When the etch step (*O)2SiF2 + HF(g) → (*O)SiF3 + *OH (HF breaking the Si-O back bond; once the site has reacted with 1 HF) on α-cristobalite SiO2(101) with 4.9 F per nm² (1.63 nm² cell) is calculated with r²SCAN+rVV10, the Si-F distance at the transition state (a bond that the reaction forms) is 1.86 Å, the O-H distance at the transition state (a bond that the reaction forms) is 1.21 Å, the scissile F–H bond length in the transition structure is 1.15 Å, the scissile Si–O bond length in the transition structure is 1.78 Å and the ν_imag(TS) (lower bound) is 652 cm^-1.